Relaxed structures from a DFT study of these cases:
- a 2-atom Sb cluster on bare β-Si3N4(0001)
- a single Sb adatom on bare β-Si3N4(0001)
- a 3-atom Sb cluster on bare β-Si3N4(0001)
- a 4-atom Sb cluster on bare β-Si3N4(0001)
- a 5-atom Sb cluster on bare β-Si3N4(0001)
- a 6-atom Sb cluster on bare β-Si3N4(0001)

They can include metastable forms and reference structures, such as a clean host or a free molecule. Learned potentials proposed many of the starting structures, and made any amorphous part.

A slab (H18N60Sb6Si45), relaxed in r2SCAN+rVV10 with the first 60 atoms held:
129
Lattice="13.1581 0 0 -6.5791 11.3953 0 0 0 25.8" pbc="T T F"
H 10.907 0.976 2
H 6.859 1.36 2
H 1.971 1.461 2
H 4.328 4.775 2
H 0.28 5.159 2
H 8.55 5.26 2
H -2.251 8.573 2
H 6.859 8.957 2
H 1.971 9.058 2
H 4.547 1.866 2.36
H -0.658 2.726 2.36
H 9.269 3.005 2.36
H -2.032 5.664 2.36
H 5.922 6.525 2.36
H 2.69 6.803 2.36
H 4.547 9.463 2.36
H -0.657 10.323 2.36
H -3.889 10.601 2.36
N 8.772 0 3.197
Si 10.487 0.212 3.197
Si 7.731 1.379 3.197
Si 1.52 2.207 3.197
N -0.204 2.392 3.197
N 4.609 2.426 3.197
N 8.752 2.779 3.197
N 2.193 3.798 3.197
Si 3.908 4.011 3.197
Si 1.152 5.177 3.197
Si 8.099 6.006 3.197
N -1.97 6.225 3.197
N 6.376 6.19 3.197
N 2.173 6.577 3.197
N -4.386 7.597 3.197
Si -2.672 7.809 3.197
Si 7.731 8.975 3.197
Si 1.52 9.804 3.197
N -0.204 9.989 3.197
N 4.609 10.023 3.197
N -4.406 10.375 3.197
N 4.386 0 4.649
N 10.985 1.02 4.649
N 1.97 1.372 4.649
N 6.782 1.406 4.649
Si 5.059 1.591 4.649
Si -1.152 2.42 4.649
Si 9.251 3.586 4.649
N -2.193 3.798 4.649
N 4.406 4.818 4.649
N 0.203 5.205 4.649
N 8.549 5.171 4.649
Si -1.52 5.39 4.649
Si 5.427 6.218 4.649
Si 2.672 7.384 4.649
N 4.386 7.597 4.649
N -2.173 8.617 4.649
N 1.97 8.969 4.649
N 6.782 9.003 4.649
Si 5.059 9.188 4.649
Si -1.152 10.017 4.649
Si -3.908 11.183 4.649
N 8.752 0.002 6.124
Si 10.478 0.203 6.091
Si 7.734 1.399 6.1
Si 1.517 2.202 6.074
N -0.207 2.351 6.089
N 4.633 2.429 6.117
N 8.762 2.794 6.099
N 2.182 3.797 6.116
Si 3.898 3.997 6.083
Si 1.169 5.207 6.098
Si 8.085 5.99 6.118
N -1.966 6.222 6.098
N 6.362 6.184 6.083
N 2.159 6.622 6.113
N 8.767 7.587 6.148
Si -2.68 7.803 6.066
Si 7.733 9.004 6.108
Si 1.488 9.804 6.078
N -0.244 9.961 6.125
N 4.61 10.021 6.099
N -4.404 10.405 6.116
N 10.957 1 7.535
N 2.088 1.437 7.542
N 4.309 4.879 7.498
N 0.223 5.168 7.532
Si -1.472 5.359 7.525
Si 5.354 6.261 7.483
N 6.76 8.929 7.526
N 2.016 9.034 7.548
N 6.812 1.429 7.567
Si 5.074 1.621 7.613
Si -1.117 2.364 7.588
Si 9.299 3.575 7.565
N -2.154 3.784 7.58
N 8.547 5.152 7.593
N 4.335 7.636 7.636
N -2.245 8.605 7.553
Si 5.056 9.204 7.567
N 4.392 0.026 7.667
Si 2.601 7.381 7.663
Si -1.169 10.01 7.662
Si -3.919 11.159 7.668
Si 1.413 2.409 8.755
Si -2.871 7.611 8.763
Si 1.344 9.983 8.78
N 6.311 6.172 8.871
Si 7.735 1.438 9.035
N -0.176 2.335 8.977
N 4.73 2.616 9.031
N 8.918 2.682 8.973
Si 3.889 4.124 8.992
N -1.969 6.22 8.971
N 2.111 6.589 9.047
Si 7.705 9.016 9.005
N 4.678 10.1 9.04
N -4.428 10.304 9.004
Si 10.503 0.284 9.052
Si 1.096 5.28 9.058
Si 7.961 5.866 9.081
N -0.24 9.961 9.056
N 2.176 11.388 9.245
N 2.188 3.834 9.27
N 8.688 7.511 9.264
Sb 5.141 6.056 10.546
Sb 10.294 2.527 10.583
Sb -1.147 5.213 10.636
Sb 5.912 2.18 10.732
Sb 5.622 9.243 10.669
Sb 7.551 4.577 11.373

A slab (H18N60Sb6Si45), relaxed in r2SCAN+rVV10 with the first 60 atoms held:
129
Lattice="13.1581 0 0 -6.5791 11.3953 0 0 0 25.8" pbc="T T F"
H 10.907 0.976 2
H 6.859 1.36 2
H 1.971 1.461 2
H 4.328 4.775 2
H 0.28 5.159 2
H 8.55 5.26 2
H -2.251 8.573 2
H 6.859 8.957 2
H 1.971 9.058 2
H 4.547 1.866 2.36
H -0.658 2.726 2.36
H 9.269 3.005 2.36
H -2.032 5.664 2.36
H 5.922 6.525 2.36
H 2.69 6.803 2.36
H 4.547 9.463 2.36
H -0.657 10.323 2.36
H -3.889 10.601 2.36
N 8.772 0 3.197
Si 10.487 0.212 3.197
Si 7.731 1.379 3.197
Si 1.52 2.207 3.197
N -0.204 2.392 3.197
N 4.609 2.426 3.197
N 8.752 2.779 3.197
N 2.193 3.798 3.197
Si 3.908 4.011 3.197
Si 1.152 5.177 3.197
Si 8.099 6.006 3.197
N -1.97 6.225 3.197
N 6.376 6.19 3.197
N 2.173 6.577 3.197
N -4.386 7.597 3.197
Si -2.672 7.809 3.197
Si 7.731 8.975 3.197
Si 1.52 9.804 3.197
N -0.204 9.989 3.197
N 4.609 10.023 3.197
N -4.406 10.375 3.197
N 4.386 0 4.649
N 10.985 1.02 4.649
N 1.97 1.372 4.649
N 6.782 1.406 4.649
Si 5.059 1.591 4.649
Si -1.152 2.42 4.649
Si 9.251 3.586 4.649
N -2.193 3.798 4.649
N 4.406 4.818 4.649
N 0.203 5.205 4.649
N 8.549 5.171 4.649
Si -1.52 5.39 4.649
Si 5.427 6.218 4.649
Si 2.672 7.384 4.649
N 4.386 7.597 4.649
N -2.173 8.617 4.649
N 1.97 8.969 4.649
N 6.782 9.003 4.649
Si 5.059 9.188 4.649
Si -1.152 10.017 4.649
Si -3.908 11.183 4.649
Si 10.49 0.198 6.064
Si 7.744 1.394 6.071
Si 1.482 2.2 6.099
N -0.242 2.367 6.111
N 4.663 2.427 6.107
N 8.738 2.811 6.11
N 2.197 3.784 6.115
Si 3.917 3.989 6.074
Si 1.166 5.179 6.086
Si 8.073 6 6.077
N -1.947 6.224 6.112
N 6.345 6.154 6.117
N 2.182 6.59 6.1
N 8.767 7.587 6.117
Si -2.665 7.798 6.099
Si 7.75 8.983 6.085
Si 1.497 9.789 6.107
N -0.221 9.971 6.109
N 4.636 10.017 6.121
N -4.405 10.389 6.096
N 2.197 11.385 6.128
N 10.903 1.029 7.533
N 6.808 1.294 7.535
N 1.974 1.398 7.547
N 0.225 5.144 7.518
N -2.237 8.646 7.538
N 6.825 8.955 7.54
Si -3.897 11.216 7.549
N 4.38 0.025 7.57
Si 5.084 1.603 7.628
Si -1.161 2.438 7.638
Si 9.239 3.591 7.637
N 10.948 3.818 7.611
N 4.312 4.834 7.552
N 8.608 5.223 7.553
Si -1.494 5.389 7.588
Si 5.421 6.184 7.646
Si 2.69 7.374 7.579
N 4.401 7.606 7.625
N 1.981 8.982 7.57
Si 5.12 9.16 7.572
Si -1.192 10.036 7.571
Si 10.386 0.038 8.782
Si 7.946 1.383 8.781
Si 3.804 3.747 8.771
Si 7.957 6.198 8.775
Si 1.347 2.175 8.986
N -0.274 2.374 9.029
N 4.66 2.411 9.026
N 8.787 2.73 9.018
Si 1.148 5.143 8.987
N 6.369 6.208 9.031
N -1.825 6.318 9.021
N 2.202 6.508 8.967
Si -2.607 7.853 9.043
Si 7.74 8.994 9.018
N -0.279 10.015 9.018
N 4.737 10.08 9.031
N -4.406 10.372 8.956
Si 1.376 9.66 9.06
N 2.17 3.733 9.244
N -4.352 7.599 9.24
N 2.176 11.312 9.268
Sb 1.735 0.159 10.599
Sb -0.638 5.817 10.705
Sb 1.738 7.632 10.709
Sb -1.336 9.317 10.816
Sb 5.95 9.7 10.766
Sb -2.829 10.999 12.373

A slab (H18N60Sb6Si45), relaxed in PBEsol with the first 60 atoms held:
129
Lattice="13.1581 0 0 -6.5791 11.3953 0 0 0 25.8" pbc="T T F"
H 10.907 0.976 2
H 6.859 1.36 2
H 1.971 1.461 2
H 4.328 4.775 2
H 0.28 5.159 2
H 8.55 5.26 2
H -2.251 8.573 2
H 6.859 8.957 2
H 1.971 9.058 2
H 4.547 1.866 2.36
H -0.658 2.726 2.36
H 9.269 3.005 2.36
H -2.032 5.664 2.36
H 5.922 6.525 2.36
H 2.69 6.803 2.36
H 4.547 9.463 2.36
H -0.657 10.323 2.36
H -3.889 10.601 2.36
N 8.772 0 3.197
Si 10.487 0.212 3.197
Si 7.731 1.379 3.197
Si 1.52 2.207 3.197
N -0.204 2.392 3.197
N 4.609 2.426 3.197
N 8.752 2.779 3.197
N 2.193 3.798 3.197
Si 3.908 4.011 3.197
Si 1.152 5.177 3.197
Si 8.099 6.006 3.197
N -1.97 6.225 3.197
N 6.376 6.19 3.197
N 2.173 6.577 3.197
N -4.386 7.597 3.197
Si -2.672 7.809 3.197
Si 7.731 8.975 3.197
Si 1.52 9.804 3.197
N -0.204 9.989 3.197
N 4.609 10.023 3.197
N -4.406 10.375 3.197
N 4.386 0 4.649
N 10.985 1.02 4.649
N 1.97 1.372 4.649
N 6.782 1.406 4.649
Si 5.059 1.591 4.649
Si -1.152 2.42 4.649
Si 9.251 3.586 4.649
N -2.193 3.798 4.649
N 4.406 4.818 4.649
N 0.203 5.205 4.649
N 8.549 5.171 4.649
Si -1.52 5.39 4.649
Si 5.427 6.218 4.649
Si 2.672 7.384 4.649
N 4.386 7.597 4.649
N -2.173 8.617 4.649
N 1.97 8.969 4.649
N 6.782 9.003 4.649
Si 5.059 9.188 4.649
Si -1.152 10.017 4.649
Si -3.908 11.183 4.649
N 8.751 -0.001 6.14
Si 10.476 0.209 6.1
Si 7.726 1.395 6.109
Si 1.519 2.196 6.085
N -0.207 2.351 6.097
N 4.632 2.43 6.121
N 8.762 2.788 6.1
N 2.179 3.794 6.13
Si 3.897 4.002 6.09
Si 1.165 5.205 6.106
Si 8.092 5.989 6.125
N -1.968 6.224 6.102
N 6.367 6.183 6.088
N 2.159 6.621 6.12
Si -2.678 7.81 6.073
Si 7.729 9.002 6.115
Si 1.491 9.798 6.087
N -0.242 9.963 6.131
N 4.608 10.023 6.104
N -4.405 10.404 6.121
N 8.768 7.589 6.163
N 10.958 1.006 7.55
N 4.305 4.888 7.506
N 0.221 5.169 7.546
Si -1.478 5.371 7.539
Si 5.363 6.264 7.494
N 6.754 8.923 7.537
N 2.085 1.424 7.557
N 6.804 1.428 7.579
Si 5.062 1.628 7.627
Si -1.112 2.371 7.603
Si 9.298 3.568 7.565
N -2.153 3.788 7.593
N 8.559 5.151 7.598
N -2.239 8.617 7.558
N 2.023 9.027 7.561
Si 5.048 9.212 7.582
N 4.389 0.028 7.679
Si 2.606 7.365 7.679
N 4.337 7.637 7.655
Si -1.159 10.02 7.672
Si -3.919 11.14 7.681
Si 1.411 2.413 8.767
Si -2.888 7.629 8.771
Si 1.35 9.991 8.789
N 6.319 6.149 8.889
N -0.187 2.345 9.014
N 4.721 2.624 9.048
N 8.911 2.683 8.978
Si 3.884 4.147 9.014
N -1.973 6.234 8.991
Si 7.69 8.997 9.024
N -4.406 10.268 9.024
Si 10.504 0.296 9.075
Si 7.722 1.435 9.057
Si 1.089 5.273 9.079
Si 7.975 5.844 9.101
N 2.134 6.571 9.078
N -0.24 9.982 9.082
N 4.674 10.104 9.062
N 8.758 -0.001 9.28
N 2.183 3.834 9.307
N 8.675 7.498 9.297
Sb 10.282 2.576 10.58
Sb -1.159 5.209 10.64
Sb 5.148 6.049 10.566
Sb 5.902 2.194 10.747
Sb 5.606 9.201 10.683
Sb 7.585 4.541 11.382

A slab (H18N60Sb6Si45), relaxed in rev-vdW-DF2 with the first 60 atoms held:
129
Lattice="13.1581 0 0 -6.5791 11.3953 0 0 0 25.8" pbc="T T F"
H 10.907 0.976 2
H 6.859 1.36 2
H 1.971 1.461 2
H 4.328 4.775 2
H 0.28 5.159 2
H 8.55 5.26 2
H -2.251 8.573 2
H 6.859 8.957 2
H 1.971 9.058 2
H 4.547 1.866 2.36
H -0.658 2.726 2.36
H 9.269 3.005 2.36
H -2.032 5.664 2.36
H 5.922 6.525 2.36
H 2.69 6.803 2.36
H 4.547 9.463 2.36
H -0.657 10.323 2.36
H -3.889 10.601 2.36
N 8.772 0 3.197
Si 10.487 0.212 3.197
Si 7.731 1.379 3.197
Si 1.52 2.207 3.197
N -0.204 2.392 3.197
N 4.609 2.426 3.197
N 8.752 2.779 3.197
N 2.193 3.798 3.197
Si 3.908 4.011 3.197
Si 1.152 5.177 3.197
Si 8.099 6.006 3.197
N -1.97 6.225 3.197
N 6.376 6.19 3.197
N 2.173 6.577 3.197
N -4.386 7.597 3.197
Si -2.672 7.809 3.197
Si 7.731 8.975 3.197
Si 1.52 9.804 3.197
N -0.204 9.989 3.197
N 4.609 10.023 3.197
N -4.406 10.375 3.197
N 4.386 0 4.649
N 10.985 1.02 4.649
N 1.97 1.372 4.649
N 6.782 1.406 4.649
Si 5.059 1.591 4.649
Si -1.152 2.42 4.649
Si 9.251 3.586 4.649
N -2.193 3.798 4.649
N 4.406 4.818 4.649
N 0.203 5.205 4.649
N 8.549 5.171 4.649
Si -1.52 5.39 4.649
Si 5.427 6.218 4.649
Si 2.672 7.384 4.649
N 4.386 7.597 4.649
N -2.173 8.617 4.649
N 1.97 8.969 4.649
N 6.782 9.003 4.649
Si 5.059 9.188 4.649
Si -1.152 10.017 4.649
Si -3.908 11.183 4.649
N 8.751 0.001 6.14
Si 10.478 0.209 6.104
Si 7.728 1.399 6.115
Si 1.519 2.198 6.088
N -0.209 2.352 6.103
N 4.635 2.429 6.127
N 8.763 2.794 6.111
N 2.181 3.797 6.131
Si 3.9 4.003 6.097
Si 1.163 5.207 6.112
Si 8.088 5.984 6.134
N -1.966 6.221 6.108
N 6.362 6.182 6.096
N 2.16 6.622 6.125
Si -2.679 7.807 6.079
Si 7.728 9.002 6.121
Si 1.49 9.8 6.092
N -0.244 9.961 6.137
N 4.612 10.022 6.109
N -4.404 10.406 6.128
N 8.766 7.586 6.163
N 4.307 4.881 7.522
Si 5.364 6.261 7.51
N 10.953 1.006 7.558
N 2.084 1.432 7.565
N 6.81 1.43 7.592
Si 5.068 1.628 7.636
Si -1.113 2.368 7.611
Si 9.294 3.568 7.591
N -2.155 3.788 7.607
N 0.225 5.172 7.561
N 8.546 5.151 7.619
Si -1.475 5.37 7.551
N -2.248 8.613 7.57
N 6.763 8.93 7.553
N 2.018 9.031 7.57
Si 5.055 9.211 7.59
N 4.393 0.027 7.685
Si 2.605 7.374 7.686
N 4.338 7.637 7.659
Si -1.164 10.012 7.682
Si -3.919 11.153 7.689
Si 1.415 2.399 8.799
Si -2.869 7.634 8.808
Si 1.346 9.969 8.822
N 6.31 6.169 8.918
N -0.186 2.342 9.023
N 8.912 2.685 9.015
Si 3.89 4.136 9.035
N -1.971 6.229 9.011
Si 7.698 9.016 9.046
N -4.411 10.3 9.048
Si 10.504 0.295 9.09
Si 7.722 1.435 9.077
N 4.722 2.613 9.069
Si 1.09 5.285 9.103
Si 7.967 5.85 9.128
N 2.13 6.59 9.092
N -0.249 9.965 9.099
N 4.676 10.103 9.073
N 2.184 3.835 9.319
N 8.683 7.51 9.314
N 2.174 11.385 9.289
Sb 10.304 2.532 10.634
Sb 5.117 6.062 10.601
Sb -1.14 5.229 10.691
Sb 5.63 9.275 10.725
Sb 5.89 2.152 10.789
Sb 7.553 4.565 11.435

A slab (H18N60Sb6Si45), relaxed in PBEsol with the first 60 atoms held:
129
Lattice="13.1581 0 0 -6.5791 11.3953 0 0 0 25.8" pbc="T T F"
H 10.907 0.976 2
H 6.859 1.36 2
H 1.971 1.461 2
H 4.328 4.775 2
H 0.28 5.159 2
H 8.55 5.26 2
H -2.251 8.573 2
H 6.859 8.957 2
H 1.971 9.058 2
H 4.547 1.866 2.36
H -0.658 2.726 2.36
H 9.269 3.005 2.36
H -2.032 5.664 2.36
H 5.922 6.525 2.36
H 2.69 6.803 2.36
H 4.547 9.463 2.36
H -0.657 10.323 2.36
H -3.889 10.601 2.36
N 8.772 0 3.197
Si 10.487 0.212 3.197
Si 7.731 1.379 3.197
Si 1.52 2.207 3.197
N -0.204 2.392 3.197
N 4.609 2.426 3.197
N 8.752 2.779 3.197
N 2.193 3.798 3.197
Si 3.908 4.011 3.197
Si 1.152 5.177 3.197
Si 8.099 6.006 3.197
N -1.97 6.225 3.197
N 6.376 6.19 3.197
N 2.173 6.577 3.197
N -4.386 7.597 3.197
Si -2.672 7.809 3.197
Si 7.731 8.975 3.197
Si 1.52 9.804 3.197
N -0.204 9.989 3.197
N 4.609 10.023 3.197
N -4.406 10.375 3.197
N 4.386 0 4.649
N 10.985 1.02 4.649
N 1.97 1.372 4.649
N 6.782 1.406 4.649
Si 5.059 1.591 4.649
Si -1.152 2.42 4.649
Si 9.251 3.586 4.649
N -2.193 3.798 4.649
N 4.406 4.818 4.649
N 0.203 5.205 4.649
N 8.549 5.171 4.649
Si -1.52 5.39 4.649
Si 5.427 6.218 4.649
Si 2.672 7.384 4.649
N 4.386 7.597 4.649
N -2.173 8.617 4.649
N 1.97 8.969 4.649
N 6.782 9.003 4.649
Si 5.059 9.188 4.649
Si -1.152 10.017 4.649
Si -3.908 11.183 4.649
Si 10.491 0.203 6.072
Si 7.741 1.39 6.078
Si 1.486 2.196 6.108
N -0.241 2.367 6.118
N 4.663 2.431 6.112
N 8.737 2.808 6.115
N 2.196 3.784 6.127
Si 3.916 3.995 6.081
Si 1.16 5.176 6.096
Si 8.076 5.997 6.085
N -1.948 6.226 6.118
N 6.346 6.154 6.123
N 2.179 6.588 6.107
N 8.767 7.585 6.129
Si -2.666 7.804 6.107
Si 7.745 8.98 6.094
Si 1.502 9.785 6.117
N -0.219 9.969 6.115
N 4.636 10.019 6.127
N -4.407 10.387 6.102
N 2.197 11.383 6.143
N 10.908 1.038 7.541
N 6.799 1.29 7.542
N 0.217 5.14 7.531
N -2.238 8.653 7.55
N 4.38 0.028 7.577
N 1.977 1.394 7.561
Si 5.074 1.611 7.637
Si 9.238 3.577 7.647
N 10.947 3.815 7.62
N 4.309 4.844 7.561
N 8.612 5.215 7.561
Si -1.505 5.392 7.598
Si 2.688 7.363 7.594
N 4.399 7.607 7.637
N 1.986 8.979 7.584
N 6.822 8.951 7.553
Si 5.113 9.165 7.584
Si -1.184 10.042 7.582
Si -3.897 11.206 7.561
Si -1.149 2.444 7.65
Si 5.428 6.191 7.657
Si 10.382 0.046 8.795
Si 7.945 1.374 8.789
Si 3.793 3.748 8.777
Si 7.959 6.204 8.78
Si 1.351 2.169 9.007
N 8.796 2.722 9.043
Si 1.132 5.136 9.01
N -1.838 6.318 9.038
N 2.2 6.5 8.99
Si 7.73 8.989 9.04
N -0.278 10.023 9.041
N -4.396 10.36 8.977
N -0.277 2.381 9.06
N 4.657 2.411 9.052
N 6.366 6.22 9.058
Si -2.609 7.865 9.062
Si 1.381 9.654 9.082
N 4.733 10.081 9.053
N 2.163 3.732 9.278
N -4.352 7.601 9.27
N 2.173 11.306 9.3
Sb 1.746 0.149 10.621
Sb -0.656 5.828 10.723
Sb 1.724 7.625 10.729
Sb -1.32 9.304 10.841
Sb 5.947 9.713 10.785
Sb -2.826 10.976 12.399

A slab (H18N60Sb6Si45), relaxed in rev-vdW-DF2 with the first 60 atoms held:
129
Lattice="13.1581 0 0 -6.5791 11.3953 0 0 0 25.8" pbc="T T F"
H 10.907 0.976 2
H 6.859 1.36 2
H 1.971 1.461 2
H 4.328 4.775 2
H 0.28 5.159 2
H 8.55 5.26 2
H -2.251 8.573 2
H 6.859 8.957 2
H 1.971 9.058 2
H 4.547 1.866 2.36
H -0.658 2.726 2.36
H 9.269 3.005 2.36
H -2.032 5.664 2.36
H 5.922 6.525 2.36
H 2.69 6.803 2.36
H 4.547 9.463 2.36
H -0.657 10.323 2.36
H -3.889 10.601 2.36
N 8.772 0 3.197
Si 10.487 0.212 3.197
Si 7.731 1.379 3.197
Si 1.52 2.207 3.197
N -0.204 2.392 3.197
N 4.609 2.426 3.197
N 8.752 2.779 3.197
N 2.193 3.798 3.197
Si 3.908 4.011 3.197
Si 1.152 5.177 3.197
Si 8.099 6.006 3.197
N -1.97 6.225 3.197
N 6.376 6.19 3.197
N 2.173 6.577 3.197
N -4.386 7.597 3.197
Si -2.672 7.809 3.197
Si 7.731 8.975 3.197
Si 1.52 9.804 3.197
N -0.204 9.989 3.197
N 4.609 10.023 3.197
N -4.406 10.375 3.197
N 4.386 0 4.649
N 10.985 1.02 4.649
N 1.97 1.372 4.649
N 6.782 1.406 4.649
Si 5.059 1.591 4.649
Si -1.152 2.42 4.649
Si 9.251 3.586 4.649
N -2.193 3.798 4.649
N 4.406 4.818 4.649
N 0.203 5.205 4.649
N 8.549 5.171 4.649
Si -1.52 5.39 4.649
Si 5.427 6.218 4.649
Si 2.672 7.384 4.649
N 4.386 7.597 4.649
N -2.173 8.617 4.649
N 1.97 8.969 4.649
N 6.782 9.003 4.649
Si 5.059 9.188 4.649
Si -1.152 10.017 4.649
Si -3.908 11.183 4.649
Si 10.491 0.202 6.077
Si 7.741 1.392 6.084
Si 1.486 2.194 6.114
N -0.242 2.368 6.123
N 4.664 2.427 6.12
N 8.737 2.811 6.122
N 2.197 3.783 6.128
Si 3.919 3.993 6.087
Si 1.16 5.177 6.1
Si 8.075 5.997 6.09
N -1.945 6.226 6.123
N 6.344 6.154 6.13
N 2.18 6.59 6.113
N 8.768 7.587 6.133
Si -2.663 7.805 6.115
Si 7.744 8.983 6.1
Si 1.5 9.784 6.122
N -0.221 9.969 6.121
N 4.638 10.018 6.131
N -4.406 10.39 6.11
N 2.196 11.384 6.142
N 10.906 1.037 7.549
N 0.223 5.139 7.543
N 4.379 0.026 7.592
N 6.806 1.296 7.555
N 1.971 1.394 7.575
Si 5.081 1.608 7.649
N 10.947 3.82 7.628
N 4.312 4.836 7.573
N 8.605 5.22 7.573
Si -1.499 5.396 7.611
Si 2.687 7.367 7.604
N 4.4 7.607 7.647
N -2.238 8.649 7.566
N 1.984 8.982 7.596
N 6.823 8.954 7.566
Si 5.114 9.168 7.594
Si -1.183 10.037 7.596
Si -3.901 11.206 7.579
Si -1.155 2.442 7.658
Si 9.237 3.585 7.656
Si 5.425 6.186 7.668
Si 10.395 0.067 8.831
Si 7.931 1.387 8.826
Si 3.81 3.753 8.811
Si 7.958 6.186 8.817
Si 1.347 2.166 9.027
Si 1.137 5.138 9.026
N 2.202 6.504 9.006
N -4.401 10.365 9.005
N -0.284 2.376 9.073
N 4.665 2.405 9.071
N 8.799 2.731 9.061
N 6.36 6.213 9.077
N -1.828 6.318 9.059
Si -2.607 7.864 9.086
Si 7.726 8.989 9.06
Si 1.389 9.656 9.102
N -0.272 10.021 9.055
N 4.727 10.082 9.067
N 2.169 3.729 9.29
N -4.355 7.595 9.288
N 2.177 11.319 9.318
Sb 1.739 0.164 10.668
Sb -0.653 5.79 10.761
Sb 1.764 7.629 10.77
Sb 5.928 9.677 10.822
Sb -1.321 9.314 10.879
Sb -2.798 11.034 12.454
